Computed values

transition-state theory on ωB97M-V//r2SCAN+rVV10 predicts that the reaction OH* + BuSH → SBu* + H2O (BuSH = butanethiol) on GaN(0001) with 75% of the surface Ga atoms bearing OH and 25% bearing H2O (surface cell area 1.05 nm², p = 10 Pa) (remark: r2SCAN+rVV10 missed its lab check on sticking probabilities; a lower path may exist; other bonds change too; the polar slab has an unscreened field; the slab has a lower form) has a log10 of the net turnover frequency in s⁻¹ at 150 °C, neglecting competing reactions of -11.6, a log10 of the net turnover frequency in s⁻¹ at 250 °C, neglecting competing reactions of -9.9, a log10 of the net turnover frequency in s⁻¹ at 350 °C, neglecting competing reactions of -8.7 and a log10 of the net turnover frequency in s⁻¹ at 450 °C, neglecting competing reactions of -7.9.

transition-state theory on optB88-vdW//r2SCAN+rVV10 gives the reaction Hf(OtBu)4 → Hf(OtBu)3* + OtBu* (Hf(OtBu)4 = tetrakis(tert-butoxo)hafnium) at a full inhibitor layer of butylphosphonic acid (bound by BuPO3H2 → PC4H10O3* + ½ H2; 5.4 per nm²) on bare Cu(111) surface (surface cell area 1.48 nm², p = 10 Pa) (remark: not checked against measurements; a structure isn't fully relaxed; a surface atom is drawn up, over an unknown barrier; from a constrained structure, not a true saddle; its electronic state is in doubt; the final products' energy is unknown; with estimated vibrations) a log10 of the net turnover frequency in s⁻¹ at 150 °C, neglecting competing reactions of -41.7, a log10 of the net turnover frequency in s⁻¹ at 250 °C, neglecting competing reactions of -34.6 and a log10 of the net turnover frequency in s⁻¹ at 350 °C, neglecting competing reactions of -29.7.

transition-state theory on ωB97M-V//r2SCAN+rVV10 predicts that the reaction [C4H10O3Si]H* + Hf(NMe2)4 → [C4H10O3Si]Hf(NMe2)3* + HNMe2 (Hf(NMe2)4 = tetrakis(dimethylamido)hafnium) at a full inhibitor layer of butyltrihydroxysilane (bound by Si(nBu)(OH)3 + NH2* → SiC4H11O3* + NH3; 3.4 per nm²) on amorphous Si3N4 with 4.3×10¹⁴ cm⁻² NH2 and 4.3×10¹⁴ cm⁻² NH (surface cell area 1.16 nm², p = 10 Pa) (remark: not checked against measurements; its edge-sharing tetrahedra may be unusually reactive; one patch of a glass that a learned potential made; the slab has a lower form; with estimated vibrations) has a log10 of the net turnover frequency in s⁻¹ at 150 °C, neglecting competing reactions of -2.7, a log10 of the net turnover frequency in s⁻¹ at 250 °C, neglecting competing reactions of -3.5 and a log10 of the net turnover frequency in s⁻¹ at 350 °C, neglecting competing reactions of -4.0.

transition-state theory on r2SCAN+rVV10 gives the reaction HfCp(NMe2)3 → C11H22HfN3* + H* (by C-H scission; HfCp(NMe2)3 = (cyclopentadienyl)tris(dimethylamido)hafnium) at a full inhibitor layer of hexafluoroacetylacetone (enol) (bound by Hhfac → C5HO2F6* + ½ H2; 2.0 per nm²) on bare W(110) surface (surface cell area 1.48 nm², p = 10 Pa) (remark: not checked against measurements; a product has no bond to the surface, and might desorb; assumes that the H is carried off; with estimated vibrations) a log10 of the net turnover frequency in s⁻¹ at 150 °C, neglecting competing reactions of 1.0, a log10 of the net turnover frequency in s⁻¹ at 250 °C, neglecting competing reactions of -0.5 and a log10 of the net turnover frequency in s⁻¹ at 350 °C, neglecting competing reactions of -1.6.

transition-state theory on rev-vdW-DF2//r2SCAN+rVV10 predicts that the reaction EtOH → OEt* + H* (by O-H scission; EtOH = ethanol) on amorphous WO3 with 4.1 OH per nm² (a model of tungsten's native oxide) (1.46 nm² cell, gas at 10 Pa) (remark: this method missed its lab check on sticking probabilities; one patch of a glass that a learned potential made; the product can fall back, so it assumes a further step that takes 1 s; with estimated vibrations) has a log10 of the net turnover frequency in s⁻¹ at 150 °C, neglecting competing reactions of -6.2, a log10 of the net turnover frequency in s⁻¹ at 250 °C, neglecting competing reactions of -7.6, a log10 of the net turnover frequency in s⁻¹ at 350 °C, neglecting competing reactions of -8.5 and a log10 of the net turnover frequency in s⁻¹ at 450 °C, neglecting competing reactions of -9.2.

transition-state theory on rev-vdW-DF2//r2SCAN+rVV10 predicts that the reaction GaCl3 → GaCl2* + Cl* at a full inhibitor layer of aniline (bound by aniline → C6H6N* + ½ H2; 2.6 per nm²), less one molecule per cell, on bare Mo(110) (1.54 nm² cell, gas at 10 Pa) (remark: not checked against measurements; from a constrained structure, not a true saddle; other bonds change too; the top may be a constrained point on the way into the layer; with estimated vibrations) has a log10 of the net turnover frequency in s⁻¹ at 150 °C, neglecting competing reactions of -1.4, a log10 of the net turnover frequency in s⁻¹ at 250 °C, neglecting competing reactions of 1.4 and a log10 of the net turnover frequency in s⁻¹ at 350 °C, neglecting competing reactions of 1.8.

transition-state theory on ωB97M-V//r2SCAN+rVV10 gives the reaction O-[C5H13O2Si]* + Ru(EtCp)(dmpd) → O-Ru(EtCp)* + [C5H13O2Si]dmpd (Ru(EtCp)(dmpd) = (2,4-dimethylpentadienyl)(ethylcyclopentadienyl)ruthenium) at a full inhibitor layer of trimethoxy(propyl)silane (bound by Si(nPr)(OMe)3 + H* → SiC5H13O2* + CH4O; 2.8 per nm²), less one molecule per cell, on a-SiO2 (4.1 OH/nm²) (surface cell area 1.45 nm², p = 10 Pa) (remark: not checked against measurements; a higher saddle may lie on the way; from a constrained structure, not a true saddle; one patch of a glass that a learned potential made; the separated products may be too high; the slab has a lower form; with estimated vibrations) a log10 of the net turnover frequency in s⁻¹ at 150 °C, neglecting competing reactions of -29.0, a log10 of the net turnover frequency in s⁻¹ at 250 °C, neglecting competing reactions of -22.8 and a log10 of the net turnover frequency in s⁻¹ at 350 °C, neglecting competing reactions of -18.8.

transition-state theory on r2SCAN+rVV10 gives the reaction Si-H* + SiH3Cl → Si-Cl* + SiH4 on Si(110), with one H on each top Si atom (1.25 nm² cell, gas at 10 Pa) (remark: this method missed its lab check on sticking probabilities) a log10 of the net turnover frequency in s⁻¹ at 150 °C, neglecting competing reactions of -19.6, a log10 of the net turnover frequency in s⁻¹ at 250 °C, neglecting competing reactions of -15.7, a log10 of the net turnover frequency in s⁻¹ at 350 °C, neglecting competing reactions of -13.0 and a log10 of the net turnover frequency in s⁻¹ at 450 °C, neglecting competing reactions of -11.1.

transition-state theory on HSE06-D3(BJ)//r2SCAN+rVV10 predicts that the reaction Si(nPr)(OMe)3 → Si(nPr)(OMe)2* + OMe* (with further changes of bonds; Si(nPr)(OMe)3 = trimethoxy(propyl)silane) on amorphous HfO2 with 6.7 OH per nm² (1.19 nm² cell, gas at 10 Pa) (remark: r2SCAN+rVV10 missed its lab check on sticking probabilities; a lower path may exist; one patch of a glass that a learned potential made; other bonds change too; the product can fall back, so it assumes a further step that takes 1 s; with estimated vibrations) has a log10 of the net turnover frequency in s⁻¹ at 150 °C, neglecting competing reactions of 0.3, a log10 of the net turnover frequency in s⁻¹ at 250 °C, neglecting competing reactions of -0.1, a log10 of the net turnover frequency in s⁻¹ at 350 °C, neglecting competing reactions of -3.1 and a log10 of the net turnover frequency in s⁻¹ at 450 °C, neglecting competing reactions of -5.3.

transition-state theory on HSE06-D3(BJ)//r2SCAN+rVV10 gives the reaction Cl* + SiHCl3 → H* + SiCl4 on Cl-terminated Si0.5Ge0.5(100)-(2×1) (one Cl per dimer atom) (surface cell area 1.22 nm², p = 10 Pa) (remark: r2SCAN+rVV10 missed its lab check on sticking probabilities; one random arrangement of the alloy) a log10 of the net turnover frequency in s⁻¹ at 150 °C, neglecting competing reactions of -17.4, a log10 of the net turnover frequency in s⁻¹ at 250 °C, neglecting competing reactions of -14.1, a log10 of the net turnover frequency in s⁻¹ at 350 °C, neglecting competing reactions of -11.9 and a log10 of the net turnover frequency in s⁻¹ at 450 °C, neglecting competing reactions of -10.2.

transition-state theory on rev-vdW-DF2//r2SCAN+rVV10 predicts that the reaction Mo(C6H6)2 → Mo(C6H6)* + C6H6 at a full inhibitor layer of aniline (bound by aniline + OH* → C6H6N* + H2O; 4.5 per nm²), less one molecule per cell, on a-Al2O3 (7.2 OH/nm²) (surface cell area 1.11 nm², p = 10 Pa) (remark: not checked against measurements; a structure isn't fully relaxed; from a constrained structure, not a true saddle; one patch of a glass that a learned potential made; the constraint may raise the top; the slab has a lower form; with estimated vibrations) has a log10 of the net turnover frequency in s⁻¹ at 150 °C, neglecting competing reactions of -53.7, a log10 of the net turnover frequency in s⁻¹ at 250 °C, neglecting competing reactions of -43.3 and a log10 of the net turnover frequency in s⁻¹ at 350 °C, neglecting competing reactions of -36.2.

transition-state theory on rev-vdW-DF2//r2SCAN+rVV10 gives the reaction O-H* + MoO2Br2 → O-MoO2Br* + HBr on amorphous Ta2O5 with 4.7 OH per nm² (1.27 nm² cell, gas at 10 Pa) (remark: this method missed its lab check on sticking probabilities; a lower path may exist; includes a surface proton's move; one patch of a glass that a learned potential made; the product isn't quite the equation's; the slab has a lower form; with estimated vibrations) a log10 of the net turnover frequency in s⁻¹ at 150 °C, neglecting competing reactions of 4.2, a log10 of the net turnover frequency in s⁻¹ at 250 °C, neglecting competing reactions of 4.1, a log10 of the net turnover frequency in s⁻¹ at 350 °C, neglecting competing reactions of 3.9 and a log10 of the net turnover frequency in s⁻¹ at 450 °C, neglecting competing reactions of 3.5.

transition-state theory on r2SCAN+rVV10 gives the reaction Ru(tmm)(CO)3 → C7H5O3Ru* + H* (by C-H scission; Ru(tmm)(CO)3 = tricarbonyl(trimethylenemethane)ruthenium) at a full inhibitor layer of 1,2,4-triazole (bound by triazole → C2H3N3*; 3.8 per nm²), less one molecule per cell, on bare Ru(0001) surface (surface cell area 1.57 nm², p = 10 Pa) (remark: not checked against measurements; assumes that the H is carried off; from a constrained structure, not a true saddle; the inhibitors move aside, over an unknown barrier; the top may be a constrained point on the way into the layer; with estimated vibrations) a log10 of the net turnover frequency in s⁻¹ at 150 °C, neglecting competing reactions of 4.2, a log10 of the net turnover frequency in s⁻¹ at 250 °C, neglecting competing reactions of 4.2 and a log10 of the net turnover frequency in s⁻¹ at 350 °C, neglecting competing reactions of 4.1.

transition-state theory on optB88-vdW//r2SCAN+rVV10 predicts that the reaction SiMe3(NMe2) → SiMe3* + NMe2* (SiMe3(NMe2) = (dimethylamino)trimethylsilane) on a-InGaZnO4 (6.9 OH/nm²) (surface cell area 1.16 nm², p = 10 Pa) (remark: r2SCAN+rVV10 missed its lab check on sticking probabilities; a lower path may exist; one patch of a glass that a learned potential made; the product can fall back, so it assumes a further step that takes 1 s; the slab has a lower form; with estimated vibrations) has a log10 of the net turnover frequency in s⁻¹ at 150 °C, neglecting competing reactions of -1.5, a log10 of the net turnover frequency in s⁻¹ at 250 °C, neglecting competing reactions of -2.0, a log10 of the net turnover frequency in s⁻¹ at 350 °C, neglecting competing reactions of -3.6 and a log10 of the net turnover frequency in s⁻¹ at 450 °C, neglecting competing reactions of -5.4.

transition-state theory on rev-vdW-DF2//r2SCAN+rVV10 predicts that the reaction Ge-H* + SiH3Cl → Ge-SiH3* + HCl on Ge(100)-(2×1), with one H on each dimer atom (1.28 nm² cell, gas at 10 Pa) (remark: this method missed its lab check on sticking probabilities; with estimated vibrations) has a log10 of the net turnover frequency in s⁻¹ at 150 °C, neglecting competing reactions of -14.1, a log10 of the net turnover frequency in s⁻¹ at 250 °C, neglecting competing reactions of -11.0, a log10 of the net turnover frequency in s⁻¹ at 350 °C, neglecting competing reactions of -8.9 and a log10 of the net turnover frequency in s⁻¹ at 450 °C, neglecting competing reactions of -7.4.

transition-state theory on rev-vdW-DF2//r2SCAN+rVV10 predicts that the reaction Hf(NMe2)4 → Hf(NMe2)3* + NMe2* (Hf(NMe2)4 = tetrakis(dimethylamido)hafnium) at a full inhibitor layer of bis(dimethylamino)dimethylsilane (bound by SiMe2(NMe2)2 → SiC4H12N* + C2H6N*; 1.3 per nm²), less one molecule per cell, on bare C54-TiSi2(001) (1.57 nm² cell, gas at 10 Pa) (remark: not checked against measurements; the product can fall back, so it assumes a further step that takes 1 s; the slab has a lower form; with estimated vibrations) has a log10 of the net turnover frequency in s⁻¹ at 150 °C, neglecting competing reactions of -0.2, a log10 of the net turnover frequency in s⁻¹ at 250 °C, neglecting competing reactions of 0.1 and a log10 of the net turnover frequency in s⁻¹ at 350 °C, neglecting competing reactions of 0.3.

transition-state theory on rev-vdW-DF2//r2SCAN+rVV10 gives the reaction Hf(NMe2)4 → C8H23HfN4* + H* (by C-H scission; Hf(NMe2)4 = tetrakis(dimethylamido)hafnium) at a full inhibitor layer of butanethiol (bound by BuSH → C4H9S* + ½ H2; 6.1 per nm²), less one molecule per cell, on bare Co(0001) surface (surface cell area 1.47 nm², p = 10 Pa) (remark: not checked against measurements; a surface atom is drawn up, over an unknown barrier; from a constrained structure, not a true saddle; the final products' energy is unknown; with estimated vibrations) a log10 of the net turnover frequency in s⁻¹ at 150 °C, neglecting competing reactions of -44.7, a log10 of the net turnover frequency in s⁻¹ at 250 °C, neglecting competing reactions of -37.2 and a log10 of the net turnover frequency in s⁻¹ at 350 °C, neglecting competing reactions of -32.1.

transition-state theory on optB88-vdW//r2SCAN+rVV10 predicts that the reaction Ru(tmm)(CO)3 → Ru(tmm)(CO)2* + CO (Ru(tmm)(CO)3 = tricarbonyl(trimethylenemethane)ruthenium) at a full inhibitor layer of butanethiol (bound by BuSH + OH* → C4H9S* + H2O; 3.0 per nm²) on hydroxylated m-ZrO2(-111) slab carrying 4.5 bridging OH per nm² (surface cell area 1.33 nm², p = 10 Pa) (remark: not checked against measurements; a spectator ligand has slipped on or left its metal; an unconfirmed saddle; the separated products may be too high; with estimated vibrations) has a log10 of the net turnover frequency in s⁻¹ at 150 °C, neglecting competing reactions of -12.9, a log10 of the net turnover frequency in s⁻¹ at 250 °C, neglecting competing reactions of -10.3 and a log10 of the net turnover frequency in s⁻¹ at 350 °C, neglecting competing reactions of -8.6.

transition-state theory on optB88-vdW//r2SCAN+rVV10 predicts that the reaction [C2H3O2]* + Mo(NtBu)2(NMe2)2 → NMe2* + [C2H3O2]Mo(NtBu)2(NMe2)* (Mo(NtBu)2(NMe2)2 = bis(tert-butylimido)bis(dimethylamido)molybdenum) at a full inhibitor layer of acetic acid (bound by AcOH → C2H3O2* + ½ H2; 5.6 per nm²), less one molecule per cell, on clean TiN(100) (surface cell area 1.78 nm², p = 10 Pa) (remark: not checked against measurements; other bonds change too; the product can fall back, so it assumes a further step that takes 1 s; with estimated vibrations) has a log10 of the net turnover frequency in s⁻¹ at 150 °C, neglecting competing reactions of -17.0, a log10 of the net turnover frequency in s⁻¹ at 250 °C, neglecting competing reactions of -15.5 and a log10 of the net turnover frequency in s⁻¹ at 350 °C, neglecting competing reactions of -15.9.

transition-state theory on optB88-vdW//r2SCAN+rVV10 predicts that the reaction C4H9S* + H2O → BuSH + OH* at a full inhibitor layer of butanethiol (bound by BuSH + OH* → C4H9S* + H2O; 5.6 per nm²) on OH-covered Cu2O(100) (5.6 bridging OH per nm²), a model for native Cu oxide (surface cell area 1.43 nm², p = 10 Pa) (remark: r2SCAN+rVV10 missed its lab check on layers' densities and losses) has a log10 of the net turnover frequency in s⁻¹ at 150 °C, neglecting competing reactions of -21.2, a log10 of the net turnover frequency in s⁻¹ at 250 °C, neglecting competing reactions of -16.9, a log10 of the net turnover frequency in s⁻¹ at 350 °C, neglecting competing reactions of -14.0 and a log10 of the net turnover frequency in s⁻¹ at 450 °C, neglecting competing reactions of -11.9.